| Formula | System | Theory | Remark | Quadrupole coupling C_Q of ⁷¹Ga [MHz] |
|---|---|---|---|---|
| reduced-density amorphous InGaZnO4 (ρ = 5.53 g cm⁻³) | Ga atom (bonded to 4 O at 1.80 to 1.93 Å), non-defective cell, melt-quench realization 6 | HSE06 on r2SCAN geometries | such values missed their lab check; a learned potential made the glass | 24.1 |